Within r²SCAN, ZrMo2N4 (space group Pnnm) is found to have a density of 7.07 g/cm^3, an E_coh of 6.23 eV atom⁻¹ and a density of states at the Fermi energy of 0.024 per eV per atom.
Within r²SCAN, 3R delafossite CuO₂Y is found to have a mean screening shift of the O 1s core level of 1.51 eV.
RhPd2Sn4 (space group R-3m) was studied in r²SCAN, where its E_f equals -0.4 eV atom⁻¹.
ZnZr₃ (space group P4/mmm) was studied in r²SCAN, where its net spin moment equals 0.0 μB/atom.